Cr1 Ni2 Se4 (C2/m) by r2SCAN => max. atomic moment 2.78 Bohr magnetons, magnetization 0.00 T, magnitude of the spin polarisation P at the Fermi energy 0.00 %
TiSb3C8N8H20F24 (P1) by r²SCAN+rVV10 (remark: the magnetic order is undecided) => max. atomic moment 0.52 Bohr magnetons, magnetization 0.02 T, min(E_non-FM) − E_FM 0.0 meV per magnetic atom
defect pyrochlore CsW2O6 by r2SCAN => max. atomic moment 0.23 Bohr magnetons, magnetization 0.08 T, min(E_non-FM) − E_FM 11 meV per magnetic atom
CeIrGeO (P4/nmm) by r2SCAN (remark: the magnetic order is undecided) => max. atomic moment 0.69 Bohr magnetons, magnetization 0.13 T, magnitude of the spin polarisation P at the Fermi energy 74 %, min(E_non-FM) − E_FM 4 meV per magnetic atom
B2 Co7 Sc3 (P6_3/mmc) by r2SCAN => max. atomic moment 1.88 Bohr magnetons, magnetization 0.00 T, magnitude of the spin polarisation P at the Fermi energy 0.00 %, min(E_non-FM) − E_FM -9 meV per magnetic atom
Ba3FeRu2O9 (P63/mmc) by r2SCAN => max. atomic moment 3.77 Bohr magnetons, magnetization 0.00 T, magnitude of the spin polarisation P at the Fermi energy 0.00 %, min(E_non-FM) − E_FM -15 meV per magnetic atom
Ge1 Y1 Zr1 (I4/mmm) by r2SCAN => max. atomic moment 0.19 Bohr magnetons, magnetization 0.12 T, magnitude of the spin polarisation P at the Fermi energy 4 %, min(E_non-FM) − E_FM 6 meV per magnetic atom
Mn2 Nb1 Pd9 (P4/mmm) by r2SCAN => max. atomic moment 4.19 Bohr magnetons, min(E_non-FM) − E_FM -5 meV per magnetic atom
Al1 Mn4 O24 Sb4 Sr7 (P1) by r2SCAN (remark: the magnetic order is undecided) => max. atomic moment 3.64 Bohr magnetons, magnetization 0.01 T, magnitude of the spin polarisation P at the Fermi energy 46 %, min(E_non-FM) − E_FM -7 meV per magnetic atom
Ge1 Mn2 Ni5 (P4/mmm) by r2SCAN => max. atomic moment 3.72 Bohr magnetons, magnetization 1.32 T, magnitude of the spin polarisation P at the Fermi energy 35 %, min(E_non-FM) − E_FM 56 meV per magnetic atom
Co1 Mg1 Ni1 (Imma) by r2SCAN => max. atomic moment 1.86 Bohr magnetons, magnetization 0.61 T, magnitude of the spin polarisation P at the Fermi energy 39 %, min(E_non-FM) − E_FM 25 meV per magnetic atom
Co1 O6 Te1 W1 (P2_12_12) by r²SCAN+U+rVV10 => max. atomic moment 2.62 Bohr magnetons, magnetization 0.00 T, min(E_non-FM) − E_FM -12 meV per magnetic atom
A-site-ordered perovskite LaCu3Ru4O12 by r2SCAN => max. atomic moment 0.83 Bohr magnetons, magnetization 0.22 T, magnitude of the spin polarisation P at the Fermi energy 100 %
Mn2FeGe (F-43m) by r2SCAN => max. atomic moment 3.26 Bohr magnetons, magnetization 0.00 T, magnitude of the spin polarisation P at the Fermi energy 0.00 %, min(E_non-FM) − E_FM -149 meV per magnetic atom
Ca1 Eu1 N2 (C2/m) by r²SCAN+rVV10 => max. atomic moment 6.31 Bohr magnetons, magnetization 1.11 T, magnitude of the spin polarisation P at the Fermi energy 81 %, min(E_non-FM) − E_FM 16 meV per magnetic atom
Ba8 O22 V7 (C2/m) by r²SCAN+U (remark: the magnetic order is undecided) => max. atomic moment 1.52 Bohr magnetons, magnetization 0.15 T, min(E_non-FM) − E_FM 1 meV per magnetic atom